Calculated properties

r2SCAN+rVV10 predicts that a Cl atom (bonded to Si, and to W of the surface; one of 2 alike) of intact adsorbed Si(nPr)Cl3 on clean W(110) surface (surface coverage 0.88 nm⁻²) (remark: at best metastable, as a reacted form is lower) has a bond length Cl-Si of 2.08 Å, a bond length Cl-W (to the surface) of 2.75 Å and a height above the adsorbate-free surface's top heavy atom of 2.8 Å.
r2SCAN+rVV10 predicts that the reaction Ti(OiPr)4 → Ti(OiPr)3* + OiPr* (dissociative adsorption) on bare (101) face of anatase-phase TiO₂ (1.16 nm² supercell) (remark: not checked against measurements) has an adsorption energy before reaction (negative if bound) of -2.59 eV, a reaction energy (from the separated reactants to the product) of -2.74 eV and a reaction energy (from the separated reactants to the product, at the best site found) of -3.11 eV.
HSE06 predicts that the Ga_Ge defect in rutile germanium(IV) oxide (space group P4₂/mnm) (charge 0, spin 1/2, about Cs symmetry, nucleus: O with 2 Ge at 1.84 to 1.86 Å and 1 Ga at 1.95 Å, 2.75 Å from the atom with the most spin, mean of 2 alike) has an isotropic ¹⁷O hyperfine coupling a of -2.75 MHz, an axial ¹⁷O hyperfine coupling b (A∥ = a + 2b) of -4.03 MHz, a quadrupole coupling eQVzz/h of ¹⁷O of 7.27 MHz, a field-gradient asymmetry η of 0.25, a net spin on the atom (in its Voronoi cell) of 0.020 electrons and a net s spin on the atom (in its PAW sphere) of 0.001 electrons.
DLPNO-CCSD(T)/CBS//B3LYP-D4 plus ωB97M-V/SMD solvation predicts that the reaction H₂O₂ + SiF(OH)₂(CH₂SiH₃) → H₂O + SiF(OH)₂(OCH₂SiH₃) in aqueous solution (undissociated species, c = 1 mol/L, pure H2O as implicit solvent only) (remark: checked against only a few measurements) has a Gibbs energy of reaction at 25 °C of -308.5 kJ/mol.